Simulation summary

Compound  System  Method  Remark  Result
H in place of one Cu atom in the top plane of the Cu(100) surface  H sits at the side of the vacancy, whose formation is included  BEEF-vdW on rescaled rev-vdW-DF2 geometries  the same calculation in rev-vdW-DF2 missed its lab check on pure metals  substitution energy (H taken from gaseous ½ H2, Cu returned to solid Cu) 0.46 eV; segregation energy (from the like site 5.4 Å deep, negative if this site is favored) -0.91 eV
polar Pca2₁ ZrO₂ with cation-site fractions of 6.25% Al and 6.25% Ta  (001) layer under equibiaxial strain of -2%, one Zr₂₈Al₂Ta₂O₆₄ special quasi-random cell, domain-wall-free switching through Pbcm with oxygen displaced across the cation layers  DFT-LDA  the same calculation in r2SCAN+rVV10 missed its lab check; real films switch at far lower fields  intrinsic coercive field from the path's steepest slope (forward) 13.0 MV/cm; intrinsic coercive field from the path's steepest slope (backward) 12.3 MV/cm
clean monoclinic HfO₂(-111) surface  C atom (bonded to H and 2 C, and to Hf of the surface; one of 3 alike) of intact adsorbed MgCp2, adsorption density 0.76 nm⁻²  PBEsol ΔSCF on r²SCAN+rVV10 geometries  not checked against measurements; partly dissociated, with a bond stretched by over 18%  core-level C 1s binding-energy shift (relative to C bonded to H, 2 C and Mg in gaseous MgCp2) -0.86 eV
amorphous In-Ga-Zn-O (In:Ga:Zn = 1:1:4)  Ga atom (bonded to 4 O; 3.16 Å from the defect) at an O vacancy holding one H (charge +1; as H on metal; the missing O was bonded to 1 In, 1 Ga and 2 Zn; nearest metals Ga at 1.8 Å, Zn at 2.0 Å, In at 2.5 Å, Zn at 2.6 Å and Ga at 3.2 Å)  HSE06 on r²SCAN geometries  such values missed their lab check; a learned potential made the glass  quadrupole coupling C_Q of ⁷¹Ga -9.2 MHz
an extra Sn atom in hydrogenated amorphous carbon (a-C:H) with 36% H  charge 0, mean over cells  r2SCAN meta-GGA  not checked against measurements; the glass is a bond-switching model; a lower path may be missing  barrier to migrate 10 Å from its lowest site 2.78 eV
amorphous In-Ga-Zn-O (In:Ga:Zn = 1:3:6)  O atom (neighbours Ga at 1.84 Å (which has 4 O), Zn at 1.96 Å (3 O), Zn at 2.09 Å (5 O), Zn at 2.23 Å (4 O); 2.83 Å from the defect) at an O vacancy holding one H (charge +1; as H on metal; the missing O was bonded to 1 Ga and 3 Zn; nearest metals Ga at 1.8 Å, Zn at 2.0 Å, Zn at 2.3 Å, Zn at 2.8 Å and Ga at 3.4 Å)  r²SCAN ΔSCF  not checked against measurements; a learned potential made the glass; without the cell's charged background, about 0.2 eV higher per unit of positive charge  core-level O 1s binding-energy shift (relative to its element's mean in the defect-free film) 0.01 eV
amorphous In-Zn oxide (In:Zn = 2:1)  In atom (bonded to 5 O at 2.07 to 2.23 Å) (the higher in coupling of 2 such), defect-free, quenched sample 5  r2SCAN meta-GGA  such values missed their lab check, which had only other elements; a learned potential made the glass  quadrupole coupling C_Q of ¹¹⁵In -202 MHz; field-gradient asymmetry η 0.59
reaction H₂O* + F* → HF* + OH* on Rh(111) precovered with 11.9 F per nm²  1.01 nm² of surface per periodic cell  harmonic transition-state theory on r²SCAN+rVV10//rev-vdW-DF2  the same calculation in rev-vdW-DF2 missed its lab check on clean surfaces' barriers; an adsorbed state may be short-lived; the barrier may be too low, as DFT didn't follow the whole path; the slab's lower magnetic state isn't used  log10 of the backward rate constant in s⁻¹ (300 °C, per site at unit coverages) 3.9
Mn_Mo + H adatom pair in a suspended 2H-MoTe₂ monolayer  -  HSE06 hybrid DFT  the same atoms are lower as another defect; such sites, shapes and spins missed their lab check  Bader charge of the Mn atom (charge 0) 0.80 e; distance from the H atom to its nearest neighbour, Te (charge 0) 1.69 Å; height of the H atom above the sheet's outer atomic plane (charge 0) 1.34 Å; Bader charge of the H atom (charge 0) -0.23 e; distance from the Mn atom to its nearest neighbour, Te (charge -1) 2.61 Å; Bader charge of the Mn atom (charge -1) 0.80 e
amorphous In-Ga-Zn-O (In:Ga:Zn = 3:2:1)  In atom (bonded to 6 O; 3.46 Å from the defect) at an O vacancy with two H 2.1 and 4.1 Å away (charge +2; as one H on metal and a hydroxyl; the missing O was bonded to 1 In and 2 Ga; the metals nearest to the vacant site are Ga at 2.4 Å, In at 2.5 Å, Ga at 2.6 Å, In at 3.2 Å and In at 3.3 Å)  LAK on r²SCAN geometries  such values missed their lab check, which had only other elements; a learned potential made the glass  quadrupole coupling C_Q of ¹¹⁵In -308 MHz
gaseous Ru(CO)(PH3)  name: carbonyl(phosphine)ruthenium  binary-encounter-Bethe (BEB) theory on G0W0 levels//ωB97X-D3(BJ)  not checked against measurements; a ground state's spin is unsure  electron-impact ionization rate coefficient (Maxwellian electrons, kT = 2 eV) 1.7e-15 m³/s; electron-impact ionization rate coefficient (Maxwellian electrons, kT = 3 eV) 8.5e-15 m³/s; electron-impact ionization rate coefficient (Maxwellian electrons, kT = 5 eV) 3.7e-14 m³/s; electron-impact ionization rate coefficient (Maxwellian electrons, kT = 10 eV) 1.4e-13 m³/s
otherwise clean Si(001)-2×1  band of the Sn-H stretch of SnH bonded to three Si (one mode per cell) at the reacting site before the step H* + H* → H2(g) (at the two atoms of one dimer (Si-H and Sn-H)), 2.4 nm² cell  DFT (PBEsol)  not checked against measurements; rough, from few k-points  infrared intensity (per cell, summed over both in-plane directions) 89 km/mol